bixbyite indium oxide, Ca atom occupying an In lattice site, charge 0, spin 1/2, on the In site with 6 O at a mean 2.18 Å, about C1 symmetry, nucleus: In with 6 O at 2.13 to 2.29 Å, 4.83 Å from the atom with the most spin
functional: PBEsol on HSE06 geometries
remark: a lower, rearranged state exists
indium-115 quadrupole coupling constant eQV_zz/h: -95.2 MHz
site spin magnetisation (Voronoi-cell integration): 0.002 electrons

IGZO (P2/m, No. 10), zinc–oxygen divacancy, Ga and Zn ordered in rows, charge +1, spin 1/2, on the O site with 2 Ga and 2 Zn at a mean 1.99 Å, about C1 symmetry, nucleus: In with 6 O at 2.13 to 2.23 Å, 2.22 Å from the atom with the most spin
functional: r²SCAN on HSE06 geometries
indium-115 quadrupole coupling constant eQV_zz/h: 184 MHz
site spin magnetisation (Voronoi-cell integration): -0.006 electrons